First-principles data

Compound  Symmetry  Theory  Remark  Excess enthalpy over a mechanical mixture of Pmm2 Cs₂Pb₂Cl₃IBr₂ and Pmm2 Rb₂Pb₂Cl₃IBr₂ [meV atom⁻¹]
CsRbPb2Cl3IBr2  Pmm2  DFT (PBE)  doubtful: it includes the strain energy of another functional's geometry  0.963